Computed values

the C_B(-1,0) C_B(1,1) C_N(-1,-1) C_N(0,0) defect in hBN under (−1, −1)% strain was studied in r2SCAN Berry phase and orbital centroids, where its difference dipole moment equals 5.37 D.